Calculated properties

Crystal, System, Theory, Remark, log10 of the unblocked reaction probability per gas-surface encounter at 300 °C (no blocking by the layer)
HCOOH* dissociation into HCO* and OH* on Mo(110) with 1.8 preadsorbed CH2CHCHCH2 per nm², A = 1.12 nm², harmonic transition-state theory on RPBE//rev-vdW-DF2, the layer has a lower arrangement that the search missed; any barrier to entering the layer is left out, -1.2
the reaction Ru(acac)2(CO)2* → Ru(acac)(CO)2* + acac* on Ru(0001) precovered with 4.4 C2H5 per nm², "1.59 nm² cell, acac: acetylacetonate", harmonic transition-state theory on r2SCAN+rVV10//rev-vdW-DF2, "the same calculation in rev-vdW-DF2 missed its lab check on clean surfaces' barriers; the layer rearranges into a higher form than its reference, and a lower one may exist; the search may have missed a lower arrangement of the layer; a lower path may have been missed; any barrier to entering the layer is left out; may be too fast, as any rise to the separated fragments isn't counted", -4.8
the reaction Rh(CH2CHCHCH2)(Cp)* → Rh(CH2CHCHCH)(Cp)* + H* on Rh(111) precovered with 5.7 NH per nm², 1.57 nm² cell, harmonic transition-state theory on r2SCAN+rVV10//rev-vdW-DF2, "the same calculation in rev-vdW-DF2 missed its lab check on clean surfaces' barriers; the slab's lower magnetic state isn't used; may be too fast, as any rise to the separated fragments isn't counted", 0.0
H abstraction from HCOOH* forming COOH* and H* on Ir(111) functionalized with 1.9 acac per nm², "1.61 nm² cell, acac: acetylacetonate", harmonic transition-state theory on RPBE//rev-vdW-DF2, any barrier to entering the layer is left out, -13.0